Computed values

compound  theory  remark  E<sub>TS</sub> − E<sub>IS</sub>, with the adsorbed reactant as initial state [eV]
bond scission in SiHI* yielding SiH* + I* on hexagonal MoSi<sub>2</sub>(10-11) terminated by Si atoms  r2SCAN+rVV10//rev-vdW-DF2  the same calculation in rev-vdW-DF2 missed its lab check; the surface itself rearranges  0.35
CCHOH* dissociation into CHC* and OH* on Ru(0001)  RPBE//rev-vdW-DF2  -  0.86